ωB97M-V//r2SCAN+rVV10 run on a-SiO₂ with a surface OH coverage of 4.1 per nm², reaction [C5H9O2]* + Ru(tmm)(CO)3 → [C5H9O2]Ru(tmm)(CO)2* + CO (Ru(tmm)(CO)3 = tricarbonyl(trimethylenemethane)ruthenium) at a full inhibitor layer of pivalic acid (bound by tBuCOOH + OH* → C5H9O2* + H2O; 2.8 per nm²), 1.45 nm² cell (remark: not checked against measurements; one patch of a glass that a learned potential made; the slab has a lower form) finished: reaction energy with the products still adsorbed, referenced to the separated reactants = 0.84 eV, reaction energy from the separated reactants to the separated products = 0.98 eV
transition-state theory on r2SCAN+rVV10 run on TiN (100), bare, TiCl4 adsorbed on a full inhibitor layer of acetic acid (bound by AcOH → C2H3O2* + ½ H2; 5.6 per nm²), 1.78 nm² cell, gas at 10 Pa (remark: not checked against measurements; the adsorbed precursor is ionized, so this holds only at about one per cell; with estimated vibrations) finished: log10 of the equilibrium site occupancy (fraction of sites) by the intact molecule at 250 °C, neglecting reactions = -5.6
r2SCAN + Boltzmann transport run on bcc Mo(110) roughened by 0.5 monolayer of its own atoms on random lattice sites and then with 3.6 Cl atoms per nm², deposited at random and annealed, mean of 2 samples, 112 Å² surface cell (remark: this method missed its lab check) finished: surface diffuseness 1 − p (0 = fully specular) = 0.784, current-direction-averaged slope of film resistivity versus inverse thickness per surface, thick-film limit = 8.26 μΩ cm nm, (ρ_film − ρ0)·t/2 for a thick film with two identical surfaces, j ∥ [001] = 9.90 μΩ cm nm, (ρ_film − ρ0)·t/2 for a thick film with two identical surfaces, j ∥ [1-10] = 6.62 μΩ cm nm
ωB97M-V//ωB97X-D3(BJ) run on gaseous SiEt2Cl, name: chlorodiethylsilicon finished: Si(3p) character of the hole left by vertical ionisation = 56 %, Si(3s) character of the hole left by vertical ionisation = 13 %, C(2p) character of the hole left by vertical ionisation = 11 %, Cl(3p) character of the hole left by vertical ionisation = 10 %, H(1s) character of the hole left by vertical ionisation = 4 %, hole-orbital RMS radius (vertical ionisation) = 1.8 Å
DD-PBE0 run on F on O's site in amorphous InGaZnO4 of low density (4.75 g/cm³), at an O site originally bonded to Ga at 1.80 Å, Zn at 1.91 Å, Zn at 2.10 Å (remark: a learned potential made the glass; not checked against measurements; one site in one model) finished: E_CBM - E(1+/1−) = 0.07 eV
HSE06 on r2SCAN geometries run on amorphous In-Zn oxide (In:Zn = 1:1), Zn atom (bonded to 4 O; 2.88 Å from the defect) at interstitial H (charge -1; as a hydroxyl; nearest metals Zn at 2.4 Å, Zn at 2.6 Å, Zn at 2.7 Å, Zn at 2.7 Å and Zn at 2.9 Å) (remark: such values missed their lab check; a learned potential made the glass; it may ionize in a larger cell; metals trap two of the electrons, and in HSE06 such forms are almost never as stable as charge +1; includes a lasting rearrangement of the glass) finished: nuclear quadrupole coupling constant C_Q of ⁶⁷Zn = -16.7 MHz
LAK on r2SCAN geometries run on P-4m2 phase of Si₃Ge in which boron substitutes for 4.17% of the silicon atoms (1.5×10²¹ dopants per cm³), ordered alloy, periodic array of neutral dopants, site beside 4 Si, at the undoped r2SCAN lattice, site symmetry -42m, no spin-orbit coupling (remark: not checked against measurements; another form is close in energy, and other methods may prefer it) finished: height of the valence-band maximum (VBM) above the Fermi energy = 0.423 eV, EC − EF = 1.255 eV
transition-state theory on ωB97M-V//PBE0-D3(BJ) run on the gas-phase reaction AlH2(NHMe) → AlH + MeNH2 (remark: not checked against measurements; the program warned about an electronic state) finished: log10 of the high-pressure-limit rate constant in s⁻¹ at 200 °C = -18.4, log10 of the high-pressure-limit rate constant in s⁻¹ at 300 °C = -12.8, log10 of the high-pressure-limit rate constant in s⁻¹ at 400 °C = -8.9
HSE06 on r2SCAN geometries run on amorphous InGaO_x (In/Ga = 1/1), O atom (bonded to 3 In and 1 Ga; 3.19 Å from the defect) at an O vacancy (charge 0; the missing O was bonded to 1 In and 3 Ga; nearest metals In at 1.5 Å, Ga at 1.6 Å, Ga at 2.7 Å, Ga at 2.7 Å and Ga at 3.1 Å) (remark: such values missed their lab check; a learned potential made the glass; includes a lasting rearrangement of the glass) finished: ¹⁷O QCC (C_Q) = 3.72 MHz
r2SCAN meta-GGA run on 4H-SiC, In atom occupying a C lattice site (In_C), on the 2b site with 4 Si neighbours at a mean 1.88 Å finished: r_min(In–Si), charge state q = +4 = 2.37 Å, off-center displacement of In (charge state +4) = 0.10 Å, r_min(In–Si), charge state q = 0 = 2.27 Å, off-center displacement of In (charge state 0) = 0.04 Å, r_min(In–Si), charge state q = -1 = 2.26 Å, off-center displacement of In (charge state -1) = 0.00 Å
r2SCAN meta-GGA run on amorphous InGaZnO_x (In/Ga/Zn molar ratio 2/2/1), O atom (bonded to 1 In, 1 Ga and 1 Zn; 3.89 Å from the defect) at interstitial H (charge +1; as a hydroxyl; nearest metals Ga at 2.4 Å, In at 2.5 Å, Ga at 2.5 Å, Zn at 2.6 Å and Ga at 2.9 Å) (remark: not checked against measurements; a learned potential made the glass; without the cell's charged background, about 0.2 eV higher per unit of positive charge; with the core hole its sign may differ) finished: ΔEB(O 1s, initial state) with respect to the pristine-film O average = 0.24 eV, initial-state O 1s core-level binding energy shift relative to the same atom in the defect-free structure = 0.09 eV
r2SCAN+rVV10 run on fluorinated monoclinic HfO₂(-111) surface (18.3 F/nm²), C atom (bonded to H and 2 C) of intact adsorbed acetylacetone (enol), coverage 0.76 per nm² (remark: the surface is metastable, as it has a lower form; a bond of the surface opens) finished: bond distance R(C–H) = 1.08 Å, bonded C–C distance = 1.39 Å, height above the topmost non-hydrogen atom of the adsorbate-free surface = 2.3 Å
r2SCAN+rVV10 run on W(CO)6 adsorbed on bare Ir(111), coverage 0.98 per nm², reacted: split into WC4O4 (on Ir) and 2 × CO (on Ir), 2 W-C bonds opened (remark: this method missed its lab check; other products may be lower) finished: energy of reactive adsorption from the gas phase, negative for exothermic adsorption = -4.63 eV
rev-vdW-DF2//r2SCAN+rVV10 run on Si(100)-(2×1), with one OH and one H on each dimer, and every OH on the same side of the row, reaction O-H* + MoO2Cl2 → O-MoO2Cl* + HCl, 1.18 nm² cell (remark: not checked against measurements) finished: reaction energy with the products still adsorbed, referenced to the separated reactants = -0.25 eV, reaction energy from the separated reactants to the separated products = -0.16 eV, product desorption energy = 0.09 eV
PBE0-D3(BJ)//ωB97X-D3(BJ) run on gas-phase ion-pair formation e⁻ + SiMe3(Me-amd) → SiMe3⁺ + Me-amd⁻ + e⁻, Me-amd: N,N'-dimethylacetamidinato (remark: not checked against measurements) finished: 0 K thermochemical threshold energy = 8.55 eV
HSE06 on r2SCAN geometries run on amorphous GaZnO_x (Ga/Zn = 2/1), Ga atom (neighbours O at 1.79, 1.89, 1.89 and 1.89 Å; nearest metal Ga at 2.84 Å; 4.25 Å from the defect) at an O vacancy (charge +1; the missing O was bonded to 3 Ga; nearest metals Ga at 1.8 Å, Ga at 1.9 Å, Ga at 2.7 Å, Ga at 3.4 Å and Zn at 3.4 Å) (remark: not checked against measurements; a learned potential made the glass; this method's Ga and In couplings were 30 to 70% too small in two measured radicals; the isotropic part lacks core polarization; this form is never the stable one in HSE06) finished: isotropic hyperfine parameter for ⁶⁹Ga = 81.0 MHz, principal hyperfine parameter Aii(⁶⁹Ga), smallest by absolute value = 78.0 MHz, ⁶⁹Ga hyperfine tensor eigenvalue of second-largest magnitude = 79.0 MHz, largest-magnitude principal value of the ⁶⁹Ga hyperfine tensor = 87.0 MHz